Calculated properties

With r2SCAN+rVV10, we obtain for a slab model of the orthorhombic Pca21 ZrO$_2$ (011) surface (free-standing, 8 cation layers) (c as the polar axis, 3 surface oxygen exchanged one-for-one for NH on each side per 38 Å² cell) (remark: not checked against measurements; it may have no barrier to the lower form; sensitive to the arrangement of H; only metastable) a vacuum level difference between the polar faces (positive minus negative) of -1.02 eV.